Formula & Symmetry & Method & Shear modulus [GPa] & Young's modulus [GPa] \\
\hline
Ge3Si3Y10 & P-62m & r2SCAN meta-GGA & 56 & 135 \\
Zr3Al3N & Fd-3m & r2SCAN meta-GGA & 95 & 233 \\
Hf7O15Sr & P-1 & r2SCAN meta-GGA & 78 & 202 \\
BaPdGa2Ge & I4mm & r2SCAN meta-GGA & 30 & 79 \\
AuGeTe & P213 & r2SCAN+rVV10 & 30 & 80 \\
Mn5Sn7 & I4mm & r2SCAN meta-GGA & 32 & 80 \\
CdMg2S5Zn2 & Cm & r2SCAN meta-GGA & 24 & 64 \\
Pt2S2Sc7 & C2/m & r2SCAN meta-GGA & 38 & 99 \\
MgPd6Sn & P4/mmm & r2SCAN+rVV10 & 45 & 124 \\
Sb2Sr & P21/m & r2SCAN+rVV10 & 21 & 53 \\
C3TaTi2 & Immm & r2SCAN meta-GGA & 219 & 524 \\
Ca2Pd2Sn & Fdd2 & r2SCAN meta-GGA & 23 & 62 \\
Cl8Cs2Sr3 & C2/m & r2SCAN+rVV10 & 3 & 9 \\
Ca3NCl3 & I4132 & r2SCAN meta-GGA & 28 & 67 \\
Ge2Pd7Tl & C2/m & r2SCAN meta-GGA & 37 & 103 \\
Y4AgTe & Pnma & r2SCAN+rVV10 & 28 & 73 \\
FeSn4 & Cmme & r2SCAN meta-GGA & 22 & 58 \\
Sc4FeGa12 & Im-3m & r2SCAN meta-GGA & 51 & 128 \\
AgPdTb2 & P4/mmm & r2SCAN meta-GGA & 24 & 66 \\
HfNb6Ta5 & Immm & r2SCAN meta-GGA & 43 & 120 \\
FeSi17N24 & Pm & r2SCAN meta-GGA & 111 & 290 \\
Pb7Sn8MoTe16 & Fmm2 & r2SCAN+rVV10 & 22 & 55 \\
Sr2SiSe4 & Ama2 & r2SCAN+rVV10 & 18 & 47 \\
AgAsPPr & Pnma & r2SCAN+rVV10 & 47 & 119 \\